Simulation summary

crystal & space group & case & method & remark & result \\
\hline
VPdPt & Pmmn & 2 + 2 superlattice & rSCAN & doubtful: it includes the strain energy of another functional's geometry & formation energy -0.45 eV per atom \\
Zr3Cu2In & P4/mmm & - & PET-MAD-S 1.6 (machine-learned potential) & - & volume 18.7 Å³ per atom \\
Ba2CoGe & R3m & - & DFT-HSE06 & - & calculated band gap 0.00 eV \\
PbTlSeBr & R3m & - & r2SCAN+rVV10 & - & formation energy -0.84 eV per atom \\
MgCdHg2Se4 & Pmm2 & - & PET-OMAD-S (machine-learned potential) & - & shear modulus (Hill average) 13.54 GPa; Young's modulus (Hill average) 37.19 GPa; highest zone-centre vibration of the computed cell 281.1 cm⁻¹; Poisson's ratio (Hill average) 0.373; longitudinal speed of sound in a polycrystal 3.248 km/s; transverse speed of sound in a polycrystal 1.462 km/s \\
YPdAsP & P4/nmm & - & DFT-HSE06 & doubtful: it includes the strain energy of another functional's geometry & formation energy -1.04 eV per atom \\
MoPtSi & Pnma & - & HISS & - & volume 14.1 Å³ per atom \\
MgCdAt4 & I-4 & 3 + 3 superlattice & PET-MAD-S 1.6 (machine-learned potential) & doubtful: it relaxed to a cell whose proportions differ from the given one's by over 8% & volume 44.1 Å³ per atom \\
Ga2B2N3Sb & R3m & - & r2SCAN+rVV10 & - & density of states within about 0.4 eV of the Fermi level 0.095 states/eV per atom \\
Sc2RuLi & Fm-3m & - & DFT-PBEsol & - & density of states within about 0.4 eV of the Fermi level 0.632 states/eV per atom \\
PbZnSeTe & - & freestanding sheet, two layers, parallel, Se over Zn & rVV10 & doubtful & electron affinity 4.58 eV \\
CrFeCoRu & I-4m2 & 1 + 1 superlattice & MACE-MPA-0 (machine-learned potential) & - & bulk modulus 204 GPa \\